1. rhombohedral Mg$_{2}$TiSnO$_{6}$ (R3): rigid-ion Morse (force field) elastic constant C44 54.84 GPa, Poisson's ratio (Hill average) 0.296, longitudinal speed of sound in a polycrystal 7.358 km/s, transverse speed of sound in a polycrystal 3.963 km/s, elastic Debye temperature 592.2 K
2. rhombohedral Ru$_{2}$Co$_{2}$Ni (R3m): SevenNet-l3i5 (machine-learned potential) elastic constant C44 66.48 GPa, Poisson's ratio (Hill average) 0.298, longitudinal speed of sound in a polycrystal 5.134 km/s, transverse speed of sound in a polycrystal 2.756 km/s, elastic Debye temperature 395.3 K